tetragonal Ba<sub>4</sub>HfTi<sub>3</sub>O<sub>12</sub> [I4mm], (110) surface, terminated by a half layer of O, with Ba<sub>2</sub>HfTiO<sub>2</sub> beneath, from the bulk band edges by r²SCAN -> valence band maximum below the vacuum level 6.2 eV